Simulation summary

* NiScAlS4 (P2/m, no. 10): r2SCAN+rVV10 volume 20.3 Å³ per atom
* Cu3Si2Bi3 (P63/mmc): r2SCAN+rVV10 density 8.95 g/cm³, energy above competing phases 214 meV/atom, cohesive energy 3.54 eV/atom, states at Fermi level 0.47 per eV per atom
* Pr4Mn8GeSi3C4 (Pm), (22-1) surface: r2SCAN surface energy 1.31 J/m²
* Mn2MoO6 (P2/c): r2SCAN+U largest atomic moment 4.12 μB, magnetisation 0.00 T, lead of parallel spins over the best other order -2 meV per magnetic atom
* SiO2 (silicon dioxide) (Pn-3m, no. 224): r2SCAN bulk modulus 303 GPa [experimental value: SiO2 (amorphous, fused silica): bulk modulus = 37 GPa (298 K, adiabatic)]
* VTe (vanadium monotelluride) (P4/nmm, no. 129): a test of r2SCAN+rVV10's magnetic order (no splitting calculated) (remark: not an altermagnet) mean altermagnetic splitting in HSE06 0.000 eV
* Sc4MnRuIn2 (P4/mmm, no. 123): r2SCAN bulk modulus 86 GPa
* SrGa2Se4 (strontium selenogallate) (I422, no. 97): HSE06 theoretical least direct gap 2.98 eV, theoretical band gap with spin-orbit coupling 2.66 eV
* La2SnO4 (I4/mmm, no. 139): r2SCAN+rVV10 theoretical band gap 0.00 eV
* CuMg4O5 (I4/mmm, no. 139): r2SCAN shear modulus 115 GPa, Young's modulus 283 GPa
* SrMgIn2O5 (Pnma, no. 62): r2SCAN volume 12.4 Å³ per atom
* Ca3Mn2Si4O14 (C2/c, no. 15): r2SCAN+U bulk modulus 98 GPa
* ZnSnWSe5 (P1): r2SCAN+rVV10 net moment 0.00 μB per atom
* Ca2RuSbO7 (Imma): r2SCAN volume 12.4 Å³ per atom
* MnTaNb2S6 (P6_322, no. 182): r2SCAN+rVV10 net moment 0.43 μB per atom
* RuNF2 (P-1, no. 2): r2SCAN+rVV10 volume 11.8 Å³ per atom